| Compound | Symmetry | System | Functional | Result |
|---|---|---|---|---|
| VMoSe$_4$ | Pmma | $\mathrm{Bi_{Se}}$ (next to 1 Mo and 2 V), 1 out of 16 | LDA | electronic DOS in a window of about ±0.4 eV centered on the Fermi energy 0.654 states/eV per atom; spin polarization near the Fermi level -1.36 %; M$_{tot}$ per cell 0.609 Bohr magnetons; highest spin moment of any atom 0.226 Bohr magnetons |
| ordered HfSe$_{1.75}$Te$_{0.25}$ | P3m1 | neutral $\mathrm{V_{Se}}$ (site 7 of 7), 36-atom supercell | rev-vdW-DF2 | electronic DOS in a window of about ±0.4 eV centered on the Fermi energy 0.329 states/eV per atom |